compound & space group & method & remark & enthalpy of mixing ΔH_mix from the P312 end members CdMnTe2 and ZnMnTe2 [meV/atom] \\
\hline
Zn2CdMn3Te6 & P312 & DFT (PBE) & not the ground state; doubtful: the cell and its end members may not have kept one structure & 6.327 \\